Calculated properties

amorphous InGaZnO4 of low density (5.24 g/cm³), Ga atom (bonded to 4 O; 3.53 Å from the defect) at an O vacancy holding one H (charge -1; as H on metal; the missing O was bonded to 2 In and 2 Zn; nearest metals In at 1.5 Å, In at 2.1 Å, Zn at 2.5 Å, Zn at 2.6 Å and Ga at 3.9 Å) by r²SCAN (remark: such values missed their lab check; a learned potential made the glass; metals trap two of the electrons, and in HSE06 such forms are almost never as stable as charge +1) => quadrupole coupling C_Q of ⁷¹Ga 17.0 MHz, field-gradient asymmetry η 0.31